Relaxed structures from a DFT study of interstitial O near the interface of amorphous HfO2 on amorphous InGa3Zn2O8

They can include metastable forms and reference structures, such as a clean host or a free molecule. Learned potentials proposed many of the starting structures, and made any amorphous part.

A periodic cell (Ga30Hf40In10O161Zn20, charge -2), relaxed in r2SCAN:
261
Lattice="11 0 0 0 11 0 0 0 25.96" pbc="T T T"
Ga 0.864 4.919 0.127
O 0.522 1.356 0.407
Ga 1.761 9.353 0.501
O 0.518 8.014 0.671
O 4.328 10.992 0.7
O 4.478 5.736 0.774
O 10.209 5.884 0.915
O 3.441 8.457 0.913
Zn 4.761 1.904 0.967
In 9.628 2.45 1.003
O 7.579 9.848 1.273
Zn 7.203 0.75 1.66
O 1.776 5.517 1.667
O 7.15 5.831 1.69
Zn 7.068 7.908 1.69
In 9.721 9.857 1.806
O 1.029 10.357 1.938
Ga 1.352 1.293 2.109
O 6.167 2.644 2.145
Zn 5.64 4.593 2.1
Ga 4.468 9.761 2.105
O 3.122 2.017 2.16
Ga 0.416 6.814 2.173
O 9.035 7.796 2.334
O 0.575 3.026 2.413
In 3.396 6.769 2.443
O 9.245 0.875 2.479
O 8.904 3.721 2.547
Ga 8.891 5.612 2.46
Zn 2.547 3.838 2.673
O 5.21 8.057 2.842
O 5.761 0.058 3.01
O 1.632 7.86 3.114
O 4.164 4.883 3.386
O 10.563 5.82 3.537
O 3.334 10.148 3.514
Zn 7.524 2.869 3.566
Zn 4.029 1.021 3.669
Ga 1.475 9.658 3.71
Ga 0.104 4.087 3.864
O 10.267 9.661 3.993
O 1.147 0.75 4.07
O 8.143 6.043 4.256
In 10.055 0.813 4.477
In 9.048 7.934 4.46
Ga 6.735 10.636 4.485
O 1.832 4.255 4.603
Ga 5.436 7.86 4.687
O 7.078 8.87 4.724
O 3.428 6.895 4.864
O 8.008 0.946 4.973
O 10.194 2.975 5.032
O 6.611 3.535 5.092
Ga 3.403 5.039 5.156
O 3.681 1.962 5.26
Ga 7.204 5.18 5.522
O 1.589 9.311 5.585
O 5.863 6.412 5.707
O 5.852 0.227 5.997
In 1.89 1.251 5.995
Zn 5.058 2.906 6.146
Ga 2.733 8.024 6.113
O 4.553 8.674 6.343
O 9.713 7.891 6.444
O 10.791 0.334 6.561
Zn 10.968 9.333 6.644
Ga 7.431 1.101 6.773
Ga 10.432 3.395 6.791
O 4.05 4.522 6.835
Ga 4.719 10.362 7.115
O 1.045 2.653 7.307
O 10.518 5.138 7.305
O 7.921 5.187 7.257
O 3.013 0.013 7.384
Zn 5.645 7.224 7.398
O 6.294 2.324 7.576
O 9.08 2.318 7.582
Ga 9.108 6.606 7.61
O 2.03 7.417 7.706
O 8.289 10.758 7.808
Ga 9.912 0.633 8.208
O 7.389 7.638 8.233
Zn 0.922 5.876 8.27
O 0.377 9.8 8.65
O 5.75 10.38 8.63
In 7.683 3.604 8.669
Ga 4.196 4.662 8.762
O 4.542 6.656 8.883
Ga 7.436 9.409 8.863
Ga 2.173 10.329 8.88
Zn 1.758 2.652 9.011
O 3.757 2.866 9.148
Zn 5.448 1.547 9.182
O 10.194 6.894 9.207
Ga 2.844 7.386 9.441
O 6.001 4.619 9.57
O 2.366 5.459 9.593
O 3.441 9.176 9.567
O 1.928 0.769 9.954
O 9.908 0.997 10.042
Ga 10.715 8.679 10.01
O 7.171 2.042 10.089
O 8.944 9.317 10.131
In 6.323 6.636 10.185
O 8.862 4.155 10.437
O 6.429 8.828 10.492
O 1.333 7.825 10.6
Ga 4.863 9.892 10.649
Ga 9.559 5.861 10.68
O 4.818 0.715 10.779
O 1.152 3.139 10.763
Ga 8.308 0.931 11.021
Zn 0.488 0.429 11.146
In 3.282 2.003 11.209
O 8.149 6.848 11.182
Ga 1.854 4.811 11.414
Zn 7.226 3.472 11.55
O 3.55 4.028 11.695
O 10.98 5.31 11.687
Ga 7.962 8.8 11.697
O 5.084 6.678 11.868
O 0.08 9.593 11.867
In 10.281 3.143 12.042
O 7.71 10.675 12.221
O 4.521 9.368 12.366
O 8.349 2.107 12.505
Ga 4.738 5.062 12.549
Ga 1.137 8.028 12.497
O 10.963 1.278 12.809
O 2.115 6.306 12.816
O 2.773 0.916 12.902
O 6.248 4.128 12.978
Zn 5.698 8.063 13.184
O 1.276 3.689 13.345
O 10.592 7.387 13.402
O 7.607 8.229 13.386
Zn 10.375 10.413 13.483
Zn 3.46 10.215 13.614
O 9.709 4.204 13.818
Hf 0.269 5.506 13.889
O 2.113 8.608 14.046
Hf 7.423 0.815 14.109
Hf 1.546 1.898 14.129
O 4.321 5.245 14.393
Zn 8.935 7.427 14.55
O 5.728 2.032 14.733
Hf 3.195 6.936 14.73
O 8.94 10.685 14.755
O 4.944 7.939 14.963
Hf 5.779 4.027 15.07
O 0.567 10.846 15.051
O 6.139 10.612 15.233
O 8.459 2.136 15.361
O 1.685 5.67 15.377
O 3.011 2.397 15.497
O 3.304 10.561 15.495
O 7.379 5.059 15.588
O 10.107 5.941 15.625
O 0.341 2.257 15.746
Hf 9.183 4.071 15.843
Hf 9.949 0.862 16.144
Hf 4.611 0.953 16.137
O 7.987 7.872 16.166
Hf 1.581 9.476 16.17
Hf 6.199 8.869 16.417
O 2.729 7.697 16.604
O 0.016 8.113 16.696
O 5.423 4.014 17.044
O 10.991 4.141 17.097
Hf 0.72 6.218 17.112
Hf 1.847 3.01 17.16
O 10.188 10.393 17.514
O 5.993 1.265 17.576
O 5.527 7.236 17.579
O 8.471 4.287 17.733
Hf 6.891 5.656 17.826
Hf 9.174 8.508 17.757
O 4.947 9.798 17.806
O 9.53 1.83 17.919
O 3.534 1.89 17.881
O 7.536 9.738 17.852
O 2.189 10.125 17.878
O 2.225 4.846 18.018
O 1.079 1.8 18.533
Hf 3.719 8.137 18.474
O 8.275 6.869 18.689
Hf 5.307 2.873 18.805
Hf 10.095 3.654 18.942
O 10.789 5.791 18.93
O 1.699 7.546 18.984
Hf 6.46 10.992 19.178
Hf 10.099 0.402 19.302
Hf 2.728 0.508 19.333
O 6.138 4.792 19.452
O 10.176 8.464 19.54
O 3.88 6.482 19.681
O 6.954 2.146 19.779
Hf 1.828 5.65 19.941
O 4.676 0.969 19.977
O 3.324 9.466 20.075
O 8.363 10.824 20.12
O 0.841 10.8 20.152
O 0.775 3.917 20.323
O 8.901 4.544 20.284
O 4.213 3.462 20.421
O 9.928 2.08 20.476
Hf 9.493 6.536 20.495
Hf 1.034 8.803 20.538
O 6.122 9.712 20.724
O 2.389 1.611 21.133
Hf 4.788 5.346 21.209
Hf 7.594 3.337 21.298
O 0.463 6.837 21.275
O 8.012 7.691 21.295
Hf 0.596 2.326 21.575
O 2.688 5.598 21.755
Hf 8.037 9.63 21.811
O 10.26 9.579 21.858
Hf 4.234 2.016 22.002
O 6.706 4.982 22.034
Hf 4.563 9.056 21.975
O 5.26 7.118 22.103
O 2.385 8.444 22.11
O 6.247 2.138 22.475
O 9.222 5.798 22.458
O 4.296 10.988 22.553
O 8.69 2.891 22.929
O 4.272 3.968 22.874
Hf 1.683 6.818 23.081
Hf 7.317 6.821 23.055
O 6.564 9.012 23.142
O 0.389 0.939 23.246
O 0.511 3.489 23.16
O 8.544 10.923 23.443
Hf 10.543 10.171 23.708
Hf 9.608 4.423 23.939
O 8.728 8.361 23.858
O 3.173 1.755 24.005
O 0.442 8.315 23.952
O 4.13 8.926 24.121
Hf 7.173 2.032 24.364
O 3.124 6.308 24.408
O 0.308 5.858 24.475
O 5.789 5.865 24.505
Hf 3.946 10.89 24.585
O 6.072 0.261 24.722
Hf 1.262 2.159 24.695
Hf 4.159 4.416 24.764
O 8.521 6.09 24.768
Hf 7.542 9.841 25.035
O 1.954 10.463 25.037
Hf 10.081 7.444 25.2
O 8.116 3.631 25.261
O 5.45 2.944 25.362
Hf 4.621 7.405 25.353
O 10.707 3.534 25.522
O 2.331 3.818 25.493
O 9.71 9.623 25.642
Zn 7.141 5.202 25.829
O 6.416 8.197 25.757
O 8.199 1.115 25.915

A periodic cell (Ga30Hf40In10O161Zn20, charge -1, net moment 1 μB), relaxed in r2SCAN:
261
Lattice="11 0 0 0 11 0 0 0 25.96" pbc="T T T"
Ga 0.887 4.902 0.107
O 0.493 1.311 0.425
Ga 1.736 9.347 0.503
O 0.533 7.966 0.619
O 4.335 10.974 0.699
O 4.442 5.722 0.782
O 10.159 5.863 0.852
O 3.414 8.454 0.926
Zn 4.75 1.889 0.992
In 9.61 2.431 1.013
O 7.565 9.814 1.277
O 7.163 5.828 1.61
Zn 7.194 0.73 1.682
O 1.742 5.504 1.658
Zn 7.061 7.89 1.683
In 9.715 9.85 1.809
O 1.001 10.325 1.943
Ga 1.33 1.274 2.125
O 6.16 2.643 2.135
Zn 5.635 4.597 2.072
Ga 0.369 6.806 2.143
Ga 4.46 9.75 2.117
O 3.103 1.995 2.161
O 9.066 7.786 2.316
O 0.555 3.007 2.412
Ga 8.867 5.58 2.45
O 9.213 0.859 2.477
In 3.355 6.756 2.472
O 8.877 3.698 2.55
Zn 2.539 3.821 2.675
O 5.2 8.041 2.83
O 5.748 0.05 3.015
O 1.584 7.841 3.105
O 4.159 4.875 3.378
O 10.531 5.793 3.501
O 3.313 10.131 3.512
Zn 7.499 2.849 3.579
Zn 4.003 1.002 3.684
Ga 1.45 9.637 3.716
Ga 0.096 4.074 3.861
O 10.247 9.658 3.998
O 1.13 0.735 4.066
O 8.093 6.047 4.214
In 9.037 7.922 4.449
In 10.038 0.807 4.483
Ga 6.724 10.632 4.495
O 1.825 4.264 4.586
Ga 5.431 7.853 4.681
O 7.07 8.864 4.708
O 3.416 6.892 4.851
O 7.991 0.953 4.968
O 10.189 2.968 5.033
O 6.588 3.533 5.093
Ga 3.401 5.032 5.154
O 3.659 1.96 5.262
Ga 7.189 5.178 5.512
O 1.576 9.299 5.584
O 5.85 6.409 5.706
O 5.843 0.227 6.002
In 1.873 1.236 6
Ga 2.729 8.02 6.113
Zn 5.041 2.896 6.154
O 4.547 8.671 6.335
O 9.705 7.878 6.429
O 10.783 0.328 6.556
Zn 10.955 9.324 6.644
Ga 7.426 1.104 6.777
Ga 10.424 3.391 6.793
O 4.038 4.521 6.834
Ga 4.711 10.355 7.119
O 7.92 5.183 7.24
O 1.034 2.643 7.311
O 10.516 5.133 7.306
O 3.004 0.004 7.381
Zn 5.643 7.225 7.397
O 6.287 2.325 7.58
O 9.07 2.313 7.58
Ga 9.106 6.6 7.607
O 2.028 7.412 7.705
O 8.286 10.757 7.805
Ga 9.909 0.629 8.209
O 7.388 7.634 8.234
Zn 0.92 5.872 8.27
O 0.37 9.804 8.646
O 5.745 10.373 8.63
In 7.681 3.609 8.666
Ga 4.196 4.667 8.762
O 4.542 6.656 8.883
Ga 7.435 9.408 8.86
Ga 2.167 10.331 8.883
Zn 1.755 2.659 9.012
O 3.755 2.873 9.148
Zn 5.449 1.551 9.184
O 10.194 6.895 9.203
Ga 2.843 7.387 9.439
O 6.005 4.624 9.573
O 2.364 5.463 9.598
O 3.437 9.176 9.563
O 1.927 0.772 9.956
O 9.907 1.004 10.042
Ga 10.713 8.681 10.006
O 7.169 2.054 10.096
O 8.946 9.324 10.128
In 6.329 6.641 10.182
O 8.866 4.161 10.437
O 6.434 8.833 10.494
O 1.328 7.83 10.6
Ga 4.863 9.893 10.637
Ga 9.562 5.867 10.679
O 4.819 0.716 10.776
O 1.157 3.145 10.77
Ga 8.309 0.943 11.021
Zn 0.485 0.44 11.146
In 3.287 2.008 11.201
O 8.154 6.856 11.189
Ga 1.861 4.817 11.416
Zn 7.231 3.486 11.55
O 3.557 4.031 11.702
O 10.979 5.313 11.698
Ga 7.966 8.812 11.692
O 5.09 6.679 11.867
O 0.084 9.604 11.869
In 10.286 3.154 12.046
O 7.723 10.689 12.228
O 4.516 9.365 12.354
O 8.359 2.121 12.51
Ga 4.752 5.062 12.546
Ga 1.143 8.044 12.494
O 10.98 1.294 12.82
O 2.12 6.319 12.818
O 2.797 0.935 12.91
O 6.272 4.148 12.994
Zn 5.702 8.071 13.168
O 1.289 3.708 13.352
O 10.603 7.399 13.408
O 7.607 8.249 13.383
Zn 10.383 10.425 13.482
Zn 3.476 10.23 13.602
O 9.723 4.207 13.846
Hf 0.277 5.518 13.891
O 2.125 8.621 14.045
Hf 7.446 0.833 14.108
Hf 1.568 1.919 14.124
O 4.331 5.253 14.394
Zn 8.949 7.458 14.526
O 5.757 2.052 14.738
Hf 3.208 6.944 14.714
O 8.953 10.701 14.764
O 4.955 7.948 14.956
Hf 5.787 4.042 15.073
O 0.569 10.842 15.053
O 6.15 10.629 15.236
O 8.489 2.157 15.374
O 1.701 5.679 15.377
O 3.05 2.424 15.492
O 3.326 10.579 15.491
O 7.385 5.075 15.632
O 10.123 5.96 15.64
O 0.397 2.241 15.772
Hf 9.189 4.099 15.859
Hf 9.969 0.877 16.146
Hf 4.626 0.977 16.126
O 7.999 7.897 16.142
Hf 1.61 9.493 16.15
Hf 6.206 8.878 16.395
O 2.75 7.704 16.601
O 0.037 8.139 16.687
O 5.444 4.02 17.06
O 0.007 4.145 17.096
Hf 0.743 6.244 17.096
Hf 1.876 3.03 17.154
O 10.17 10.415 17.528
O 6 1.265 17.587
O 5.542 7.231 17.575
Hf 9.182 8.537 17.714
O 8.498 4.305 17.784
Hf 6.89 5.653 17.834
O 7.537 9.747 17.841
O 4.953 9.784 17.816
O 9.551 1.843 17.933
O 3.545 1.897 17.88
O 2.167 10.166 17.871
O 2.242 4.862 18.021
Hf 3.742 8.126 18.462
O 1.095 1.867 18.57
O 8.285 6.901 18.679
Hf 5.321 2.87 18.813
Hf 10.14 3.644 18.941
O 10.812 5.795 18.916
O 1.716 7.551 18.963
Hf 6.438 10.963 19.169
Hf 10.068 0.406 19.321
Hf 2.719 0.534 19.321
O 6.139 4.799 19.471
O 10.183 8.492 19.519
O 3.895 6.493 19.7
O 6.958 2.164 19.807
Hf 1.834 5.656 19.936
O 4.678 0.958 19.977
O 3.292 9.47 20.066
O 8.335 10.818 20.135
O 0.82 10.832 20.168
O 8.89 4.585 20.294
O 4.215 3.455 20.427
O 0.771 3.932 20.351
Hf 9.536 6.6 20.405
O 9.912 2.096 20.493
Hf 1.081 8.823 20.509
O 6.111 9.639 20.686
O 2.404 1.604 21.142
Hf 4.793 5.323 21.207
O 0.489 6.898 21.242
Hf 7.589 3.333 21.335
O 8.079 7.611 21.417
Hf 0.612 2.303 21.569
O 2.684 5.594 21.753
Hf 8.04 9.613 21.807
O 10.219 9.562 21.863
Hf 4.236 2.01 22.014
Hf 4.529 9.066 21.958
O 6.728 5.013 22.057
O 5.204 7.106 22.142
O 2.384 8.464 22.118
O 9.52 5.442 22.203
O 6.245 2.148 22.491
O 4.3 10.976 22.549
O 4.275 3.965 22.881
O 8.669 2.83 22.97
Hf 1.688 6.815 23.067
Hf 7.116 6.912 23.108
O 6.52 9.013 23.11
O 0.396 0.904 23.24
O 0.56 3.413 23.187
O 8.534 10.874 23.434
Hf 10.531 10.162 23.709
O 0.394 8.282 23.922
O 8.628 8.316 23.944
O 3.201 1.732 24.012
Hf 9.677 4.283 23.964
O 4.108 8.905 24.127
Hf 7.137 2.021 24.404
O 0.317 5.821 24.441
O 3.117 6.296 24.41
O 5.778 5.857 24.535
O 8.574 5.973 24.488
Hf 3.954 10.863 24.593
O 6.057 0.248 24.704
Hf 1.29 2.081 24.719
Hf 4.149 4.405 24.777
O 1.942 10.473 25.043
Hf 7.543 9.845 25.067
Hf 10.066 7.403 25.177
O 8.174 3.566 25.348
O 5.456 2.943 25.371
Hf 4.569 7.4 25.402
O 10.753 3.482 25.538
O 2.342 3.777 25.501
O 9.72 9.606 25.64
O 6.391 8.18 25.727
Zn 7.215 5.189 25.756
O 8.173 1.041 25.903

A periodic cell (Ga30Hf40In10O161Zn20, net moment 2 μB), relaxed in r2SCAN:
261
Lattice="11 0 0 0 11 0 0 0 25.96" pbc="T T T"
Ga 0.892 4.902 0.133
O 0.576 1.304 0.388
Ga 1.777 9.308 0.513
O 0.577 7.925 0.626
O 4.499 5.708 0.729
O 4.325 10.974 0.677
O 10.203 5.847 0.877
O 3.466 8.442 0.896
Zn 4.769 1.882 0.989
In 9.655 2.438 1.043
O 7.628 9.871 1.348
Zn 7.234 0.785 1.724
O 1.79 5.491 1.667
O 7.181 5.826 1.651
Zn 7.086 7.912 1.763
In 9.755 9.853 1.844
O 1.021 10.314 1.925
Ga 1.367 1.267 2.117
O 6.204 2.622 2.132
Zn 5.68 4.578 2.103
Ga 4.487 9.754 2.102
O 3.133 2 2.16
Ga 0.42 6.787 2.175
O 9.086 7.776 2.323
O 0.567 2.997 2.392
In 3.407 6.756 2.447
O 9.274 0.877 2.479
Ga 8.89 5.584 2.486
O 8.894 3.703 2.564
Zn 2.58 3.818 2.681
O 5.218 8.045 2.84
O 5.752 0.05 3.009
O 1.635 7.85 3.087
O 4.194 4.891 3.365
O 10.568 5.783 3.515
O 3.331 10.133 3.489
Zn 7.537 2.842 3.614
Zn 4.023 0.996 3.693
Ga 1.482 9.642 3.717
Ga 0.131 4.06 3.861
O 10.267 9.66 4
O 1.157 0.731 4.055
O 8.133 6.052 4.243
In 10.065 0.81 4.5
In 9.053 7.935 4.469
Ga 6.735 10.636 4.487
O 1.865 4.25 4.567
Ga 5.432 7.864 4.694
O 7.084 8.868 4.693
O 8.001 0.97 4.949
O 3.431 6.896 4.853
O 10.219 2.966 5.035
O 6.586 3.553 5.085
Ga 3.428 5.042 5.153
O 3.675 1.961 5.261
Ga 7.202 5.187 5.525
O 1.593 9.296 5.579
O 5.865 6.418 5.709
O 5.859 0.229 5.995
In 1.889 1.246 6.005
Ga 2.743 8.018 6.122
Zn 5.05 2.902 6.161
O 4.559 8.679 6.335
O 9.722 7.892 6.442
O 10.803 0.333 6.554
Zn 10.986 9.326 6.661
Ga 7.439 1.11 6.772
Ga 10.438 3.4 6.8
O 4.051 4.527 6.835
Ga 4.724 10.365 7.117
O 1.049 2.652 7.313
O 10.526 5.144 7.306
O 7.929 5.192 7.25
O 3.015 0.009 7.382
Zn 5.655 7.229 7.403
O 6.3 2.331 7.574
O 9.081 2.318 7.574
Ga 9.115 6.611 7.613
O 2.032 7.426 7.712
O 8.302 10.761 7.792
Ga 9.922 0.634 8.209
O 7.398 7.645 8.234
Zn 0.926 5.882 8.28
O 5.76 10.392 8.625
In 7.691 3.615 8.667
O 0.38 9.824 8.652
Ga 4.206 4.675 8.768
O 4.547 6.66 8.883
Ga 7.443 9.421 8.857
Ga 2.181 10.343 8.891
Zn 1.762 2.67 9.018
Zn 5.458 1.552 9.179
O 3.764 2.882 9.151
O 10.201 6.908 9.206
Ga 2.849 7.396 9.447
O 6.014 4.63 9.585
O 2.368 5.475 9.608
O 3.45 9.184 9.566
O 1.941 0.784 9.963
O 9.911 1.017 10.041
Ga 10.718 8.696 10.009
O 7.175 2.061 10.091
O 8.95 9.339 10.129
In 6.333 6.652 10.185
O 8.871 4.172 10.439
O 6.434 8.845 10.491
O 1.333 7.848 10.605
Ga 4.867 9.903 10.648
Ga 9.563 5.882 10.679
O 4.832 0.725 10.78
O 1.149 3.156 10.77
Ga 8.312 0.952 11.019
Zn 0.488 0.461 11.145
In 3.302 2.016 11.204
O 8.156 6.869 11.191
Ga 1.856 4.822 11.422
Zn 7.221 3.494 11.539
O 3.555 4.041 11.706
O 10.977 5.332 11.703
Ga 7.963 8.823 11.688
O 5.083 6.701 11.865
O 0.09 9.625 11.87
In 10.275 3.17 12.036
O 7.719 10.701 12.227
O 4.514 9.383 12.366
O 8.352 2.132 12.508
Ga 4.75 5.082 12.535
Ga 1.145 8.066 12.497
O 10.98 1.314 12.822
O 2.118 6.343 12.829
O 2.808 0.96 12.926
O 6.275 4.174 12.987
Zn 5.695 8.084 13.177
O 1.289 3.739 13.343
O 10.602 7.423 13.414
O 7.597 8.265 13.379
Zn 10.384 10.441 13.477
Zn 3.477 10.25 13.616
O 9.721 4.217 13.851
Hf 0.265 5.539 13.889
Hf 7.439 0.838 14.098
Hf 1.561 1.952 14.112
O 2.122 8.645 14.059
O 4.327 5.268 14.389
Zn 8.941 7.487 14.518
O 5.751 2.066 14.712
Hf 3.197 6.95 14.709
O 8.95 10.714 14.756
O 4.936 7.971 14.965
Hf 5.785 4.056 15.051
O 0.564 10.856 15.059
O 6.144 10.647 15.26
O 8.479 2.171 15.368
O 1.687 5.687 15.379
O 3.04 2.455 15.493
O 3.339 10.595 15.514
O 7.372 5.093 15.644
O 10.105 5.982 15.643
O 0.395 2.256 15.768
Hf 9.178 4.115 15.854
Hf 9.961 0.893 16.131
Hf 4.618 1.023 16.107
O 7.977 7.939 16.128
Hf 1.605 9.508 16.142
Hf 6.182 8.893 16.409
O 2.724 7.701 16.605
O 0.026 8.163 16.686
O 5.436 3.983 17.041
Hf 1.857 3.047 17.149
O 10.986 4.157 17.094
Hf 0.726 6.266 17.087
O 10.139 10.431 17.523
O 5.96 1.231 17.608
O 5.509 7.205 17.554
Hf 9.161 8.55 17.7
O 8.478 4.303 17.795
Hf 6.864 5.648 17.819
O 3.518 1.917 17.884
O 9.542 1.865 17.923
O 4.959 9.729 17.913
O 7.514 9.743 17.878
O 2.166 10.168 17.877
O 2.217 4.873 18.028
Hf 3.714 8.102 18.444
O 1.071 1.883 18.58
O 8.275 6.898 18.645
Hf 5.3 2.861 18.804
Hf 10.113 3.668 18.934
O 10.786 5.801 18.908
O 1.68 7.554 18.977
Hf 6.408 10.942 19.21
Hf 10.05 0.431 19.299
Hf 2.683 0.554 19.31
O 6.104 4.793 19.449
O 10.162 8.496 19.517
O 3.862 6.491 19.7
O 6.94 2.123 19.797
Hf 1.8 5.662 19.933
O 4.642 0.95 19.987
O 3.257 9.451 20.085
O 8.342 10.811 20.15
O 0.795 10.842 20.155
O 8.877 4.609 20.337
O 4.205 3.448 20.431
O 0.734 3.945 20.362
Hf 9.506 6.617 20.376
O 9.855 2.118 20.5
Hf 1.02 8.827 20.516
O 6.123 9.713 20.862
O 2.377 1.624 21.15
Hf 4.762 5.322 21.195
Hf 7.607 3.258 21.312
O 0.438 6.865 21.257
O 8.043 7.673 21.317
Hf 0.576 2.31 21.561
O 2.669 5.598 21.753
Hf 8.104 9.629 21.832
Hf 4.394 9.047 21.878
O 10.268 9.576 21.873
Hf 4.223 2.003 22.007
O 6.687 4.933 22.017
O 5.287 7.148 22.057
O 2.321 8.457 22.138
O 9.244 5.605 22.323
O 6.245 2.122 22.489
O 4.255 10.953 22.526
O 4.267 3.967 22.887
O 8.668 2.841 22.985
Hf 7.235 6.72 22.973
Hf 1.663 6.784 23.084
O 0.416 0.92 23.245
O 0.507 3.449 23.166
O 6.751 8.855 23.327
O 8.585 10.875 23.473
Hf 10.583 10.166 23.735
O 8.661 8.34 23.837
O 0.353 8.247 23.928
O 3.204 1.71 24.022
Hf 9.657 4.296 23.998
O 4.241 8.894 24.04
Hf 7.133 2.034 24.41
O 3.144 6.333 24.391
O 0.311 5.811 24.462
O 5.844 5.896 24.49
O 8.585 6.012 24.588
Hf 3.949 10.841 24.575
O 6.076 0.234 24.694
Hf 1.299 2.13 24.694
Hf 4.162 4.436 24.784
O 1.958 10.342 24.982
Hf 10.083 7.399 25.243
Hf 7.578 9.898 25.161
O 8.167 3.591 25.347
O 5.463 2.953 25.367
Hf 4.662 7.415 25.37
O 10.752 3.483 25.547
O 2.349 3.811 25.468
O 9.732 9.563 25.657
Zn 7.199 5.206 25.802
O 8.189 1.053 25.902
O 6.41 8.253 25.864
